{"compound": "Si3CGe2", "space_group": "I-4m2", "method": "DFT (PBEsol)", "formation energy [eV per atom]": 0.4}
{"compound": "vanadium(II) sulfide", "space_group": "Pnma", "method": "DFT (PBE)", "formation energy [eV per atom]": -0.9, "observed": "VS (phase not stated): formation enthalpy -188 kJ/mol (298 K)"}